{"compound": "KNaMoO2F4", "space_group": "P4/nmm", "system": "(100) surface, 12.0 Å film", "method": "PET-OMat-S (machine-learned potential)", "remark": "doubtful: the cells may differ in a second way, such as a distortion that only some of them made, so their differences needn't come from the stated change", "surface energy σ [J m-2]": 0.19}
{"compound": "RuCoNi", "space_group": "I4mm, No. 107", "method": "PBEsol+DMFT", "highest long-lived on-site d-electron moment in the paramagnetic (PM) phase [Bohr magnetons]": 0.456, "maximum short-time (τ = 0) d-shell moment [Bohr magnetons]": 1.576}
{"compound": "Pb2STe", "space_group": "C2/m", "method": "HSE06 hybrid DFT", "calculated E_g (direct) [eV]": 1.043}
{"compound": "Ag2In5Sn", "space_group": "Cm, No. 8", "system": "(010) surface plane, 4.8 Å thin film", "method": "r2SCAN meta-GGA", "calculated energy band gap [eV]": 0.00}
{"compound": "In2AlNP2", "space_group": "Imm2", "system": "(010) surface, 3.9 Å film", "method": "r2SCAN meta-GGA", "average nearest-neighbor distance [angstrom]": 2.211, "extent of the slab's atomic coordinates along the surface normal [angstrom]": 4.200, "shortest nearest-neighbor distance [angstrom]": 1.986}
{"compound": "TaH2", "space_group": "Fm-3m", "system": "(111) surface, 10.4 Å film", "method": "DFT (PBEsol)", "near-Fermi-level density of states (DOS, window half-width ≈ 0.2 eV) [states/eV per atom]": 0.448}
{"compound": "ordered GeS0.5Te0.5", "space_group": "Pmc21, No. 26", "system": "2D form, 2-layer-thick film", "method": "optB88-vdW", "remark": "doubtful", "electron affinity [eV]": 3.61}
{"compound": "Mg2Pd3Cu3", "space_group": "Pmmm, No. 47", "system": "lithium-on-copper substitution (next to 4 Cu, 4 Mg and 4 Pd), site fraction 1/12", "method": "r2SCAN+SOC", "near-Fermi-level density of states (DOS, window half-width ≈ 0.4 eV) [states/eV per atom]": 0.241}
{"compound": "Ca2Nb2O7", "space_group": "C2/m, No. 12", "system": "sodium-on-calcium substitution, site fraction 1/6", "method": "r2SCAN meta-GGA", "unit cell dimension a [angstrom]": 6.763, "b-axis lattice constant [angstrom]": 9.622, "c lattice constant [angstrom]": 5.518, "⟨d_NN⟩ (dopant site, 6-fold coordination) [angstrom]": 2.403, "volumetric strain based on volume per atom [%]": 0.286}
{"compound": "TaNi3", "space_group": "P63/mmc", "method": "optB88-vdW", "near-Fermi-level density of states (DOS, window half-width ≈ 0.4 eV) [states/eV per atom]": 0.517}
{"compound": "ordered CaSe0.8Te0.2", "space_group": "I4/m, No. 87", "system": "(001) surface plane, 9.0 Å thin film", "method": "HSE12+SOC", "electron affinity [eV]": 2.02}
{"compound": "MgGeP2", "space_group": "I-42d, No. 122", "system": "yttrium-on-magnesium substitution, site fraction 1/8", "method": "r2SCAN meta-GGA", "unit cell dimension a [angstrom]": 5.822, "c lattice constant [angstrom]": 10.56, "⟨d_NN⟩ (dopant site, 4-fold coordination) [angstrom]": 2.678, "volumetric strain based on volume per atom [%]": 1.762}
{"compound": "PdAgZnIn", "space_group": "F-43m, No. 216", "method": "GAM", "average volume per atom [A^3/atom]": 17.8}
{"compound": "K2CdGeSe4", "space_group": "I-42m, No. 121", "system": "(001) surface plane, 13.6 Å thin film", "method": "DFT (PBEsol)", "ionisation energy [eV]": 5.43}
{"compound": "TaMo2", "space_group": "P4/mmm, No. 123", "system": "(110) surface plane, 4.5 Å thin film", "method": "DFT (PBEsol)", "E_vac − E_F [eV]": 4.55}
{"compound": "kesterite-type Cu2ZnSnS4", "system": "nickel-on-tin substitution, site fraction 1/5", "method": "N12-SX", "calculated largest energy gap near the Fermi level [eV]": 0.459, "calculated E_LUMO − E_HOMO [eV]": 0.000, "M_tot per cell [Bohr magnetons]": 2, "largest atomic spin magnetic moment [Bohr magnetons]": 1.462}
{"compound": "RhPS", "space_group": "P213, No. 198", "method": "AM05", "remark": "doubtful: it includes the strain energy of another functional's geometry", "ΔH_f [eV per atom]": -0.78}
{"compound": "rock-salt PbSe", "space_group": "Fm-3m, No. 225", "system": "zirconium-on-lead substitution, site fraction 1/16", "method": "PET-OMat-S (machine-learned potential)", "energy of substitution [eV]": -0.74}
{"compound": "NiAgAl3", "space_group": "R3m", "method": "DFT (PBEsol)", "lowest q = 0 optical phonon frequency ν_opt (minus sign if imaginary) [cm-1]": 75.43}
{"compound": "BaCuAlSi2", "space_group": "I-4m2, No. 119", "system": "arsenic-on-silicon substitution, site fraction 1/10", "method": "r2SCAN+SOC", "remark": "doubtful: it includes the strain energy of another functional's geometry", "energy of substitution [eV]": -0.62}
{"compound": "B2 CoSi", "method": "DFT (PBEsol)", "near-Fermi-level density of states (DOS, window half-width ≈ 0.4 eV) [states/eV per atom]": 0.687, "spin polarization near the Fermi level [%]": -36.13, "largest atomic spin magnetic moment [Bohr magnetons]": 0.494}
{"compound": "CdZn2Se3", "system": "neutral antisite zinc on the cadmium sublattice in a sheet, cell size N_atoms = 36", "method": "r2SCAN meta-GGA", "remark": "doubtful: the result may have an error that comes from the set-up or the analysis", "mean radial shift ⟨Δr⟩ of the defect's first neighbours (negative if inward) [angstrom]": -0.089}
{"compound": "YAl", "system": "(001)-cut slab, approx. thickness 11 Å, Si instead of the outermost Al", "method": "HISS", "calculated energy band gap [eV]": 0.00}
{"compound": "ZnAs2", "space_group": "P21/c", "system": "Mn substituting for As (site 3 of 4), 1 in 16", "method": "r2SCAN meta-GGA", "M_tot per cell [Bohr magnetons]": 4, "largest atomic spin magnetic moment [Bohr magnetons]": 4.054}